Within PET-OMat-S (machine-learned potential), Cs2U2HfTiTe10 in P2/m is found to have an isotropic shear modulus μ (Hill approximation) of 10.54 GPa, a Young's modulus E in the Hill approximation of 25.88 GPa, a highest Γ-point phonon frequency of the simulation cell of 221.6 1/cm, an enthalpy of mixing ΔH_mix from the Pmma end members CsUTiTe5 and CsUHfTe5 of 0.380 meV atom⁻¹, a νH of 0.227 and a polycrystalline P-wave velocity of 2.148 km/s.
LaY3Co2In2 in Cm was studied in PET-OMat-S (machine-learned potential), where its speed of sound (shear waves, polycrystal) equals 1.916 km/s and its Debye characteristic temperature from elastic data equals 218.7 K.
Within DFT (LDA), the monoclinic Sn3GeSi2 (010) surface in Cm, #8 (4.2-Å-thick slab passivated with hydrogen) (remark: doubtful: it includes the strain energy of another functional's geometry) is found to have a γ (relative to bulk and molecular H2) of 0.133 J m⁻².
Within DFT-PBEsol, triclinic PdAu2In3Sn in P-1, #2 is found to have a theoretical density of 10.50 g/cm3, a mean nearest-neighbour (NN) spacing of 2.728 Å, a lattice parameter a of 7.005 Å, a b of 7.078 Å, a c-axis length of 7.628 Å and an average nearest-neighbor distance around Sn (CN = 5) of 2.802 Å.
The neutral V_In defect in trigonal La3IrIn3Sn2 in P31m, #157 (supercell size: 27 atoms) was studied in DFT-HSE06, where its electronic DOS in a window of about ±0.4 eV centered on the Fermi energy equals 0.336 states/eV per atom.
Within WC, tetragonal Ca2PtPd3Si4 in P-4m2, #115 is found to have an electronic DOS in a window of about ±0.4 eV centered on the Fermi energy of 0.460 states/eV per atom.
The P_N defect (next to 3 Nb and 3 V) in hexagonal Nb3V2N5 in P-6m2, #187 (1 of 20 replaced) was studied in r2SCAN+D3(BJ), where its substitution energy E_sub equals 2.95 eV.
monoclinic La3Pt3InGaSn in Pm, #6 was studied in BEEF-vdW, where its electronic DOS in a window of about ±0.4 eV centered on the Fermi energy equals 0.609 states/eV per atom and its enthalpy of mixing ΔH_mix from the Amm2 end members La3Pt3InSn2 and La3Pt3InGa2 equals 1.626 meV atom⁻¹.
Within HISS, the (110) surface of ZrTe2 in C2/m (10.7 Å film) is found to have a calculated bandgap of 0.00 eV.
The Al_Pt defect (6-fold site) in hexagonal SrPt5 in P6/mmm, #191 (1 of 30 replaced) was studied in DFT-r2SCAN, where its lattice parameter a equals 5.460 Å, its c-axis length equals 4.342 Å, its mean dopant–neighbour distance over the 6 closest atoms equals 2.630 Å and its relative change in volume per atom equals 0.000 %.
Within DFT (LDA), orthorhombic CdSnSCl2 in Cmcm, #63 is found to have a B0 of 42 GPa.
Within PET-MAD-S 1.6 (machine-learned potential), monoclinic Ag2ZnTiSe4 in C2, #5 is found to have a volume per atom of 25.1 Å^3/atom.
Within SCAN+rVV10, a (001)-oriented surface of tetragonal ZnAs2 (zinc diarsenide) in P4_32_12, #96 (4.8-Å-thick slab) is found to have a calculated minimum direct band gap of 1.834 eV. Experiment gives bulk ZnAs2 (P21/c) a band gap of 0.92 eV.
C substituting for B in Nb2RuB2 in P4/mnc (1 in 16) was studied in BEEF-vdW, where its electronic DOS in a window of about ±0.4 eV centered on the Fermi energy equals 0.582 states/eV per atom.
Within DFT (LDA), the hexagonal uranium disilicide (11-20) surface (10.0-Å-thick slab) is found to have a net magnetic moment μ of 0.53 Bohr magnetons per atom.
The (110) surface of YLuS3 in Cmcm (3.6 Å film) was studied in mBEEF, where its IP equals 5.83 eV.
Within DFT-r2SCAN, rhombohedral Zn2Cr3AlSe8 in R-3m, #166 is found to have a ΔHf of -0.89 eV atom⁻¹.
Ti4CdAg in Pmmn was studied in DFT-HSE06 (remark: doubtful: it includes the strain energy of another functional's geometry), where its ΔHf equals -0.05 eV atom⁻¹.
trigonal Rb2LiAlF6 in P-3m1, #164 was studied in HLE16, where its calculated minimum direct band gap equals 9.696 eV.
Within DFT-r2SCAN, the rhombohedral HgZnO2 (11-20) surface in R-3m, #166 (6.4-Å-thick slab) is found to have a CBM depth below vacuum of 4.18 eV.
The Ta_Nb defect in trigonal HfNbTe4 in P-3m1, #164 (1 of 4 replaced) was studied in DFT-r2SCAN (remark: doubtful: it includes the strain energy of another functional's geometry), where its substitution energy E_sub equals 0.33 eV.
Within DFT-PBEsol, the neutral Mg_Sn defect in monoclinic Mg5Sn2 in C2/c, #15 (28-atom host supercell, Mg-rich regime) is found to have a defect formation enthalpy ΔHf of 0.25 eV.
Within AM05, the tetragonal Ag4Cu (101) surface in P4/nmm, #129 (11.3-Å-thick slab) is found to have an electronic DOS in a window of about ±0.2 eV centered on the Fermi energy of 0.264 states/eV per atom.
Within r2SCAN+SOC, the tetragonal CaPtSiGe2 (100) surface in I4mm, #107 (4.4-Å-thick slab) is found to have an electronic DOS in a window of about ±0.2 eV centered on the Fermi energy of 0.633 states/eV per atom.
Within DFT-PBEsol, the Ge_As defect (next to 4 In) in monoclinic In3Ga2As2Sb3 in C2, #5 (1 of 6 replaced) is found to have a substitution energy E_sub of 0.87 eV.
monoclinic Mn6Fe6Co2Ni in Cm, #8 was studied in MACE-MPA-0 (machine-learned potential), where its speed of sound (shear waves, polycrystal) equals 2.995 km/s and its Debye characteristic temperature from elastic data equals 447.6 K.
NaCl-type calcium selenide was studied in DFT-PBEsol, where its ε(0) equals 12.0. Measurements on it find a static permittivity of 7.8.
Within r2SCAN+D3(BJ), a sheet of Zr2Sn3S5Se5 in Cm (2 layers) is found to have a calculated minimum direct band gap of 0.939 eV.
The Hg_In defect in monoclinic Ca2Zn3In in Cm, #8 (1 of 4 replaced) was studied in HISS, where its electronic DOS in a window of about ±0.4 eV centered on the Fermi energy equals 0.384 states/eV per atom.
monoclinic Al5GaP2As4 in C2, #5 was studied in MGGAC, where its electronic DOS in a window of about ±0.4 eV centered on the Fermi energy equals 0.309 states/eV per atom.
orthorhombic In3Al2B3P8 in P222, #16 was studied in MGGAC, where its mh* (harmonic average over directions) equals 0.305 m₀.
the rhombohedral Hg2Zn3SeTe4 (11-20) surface in R3m, #160 (4.4-Å-thick slab) was studied in DFT-HSE06, where its IP equals 5.82 eV.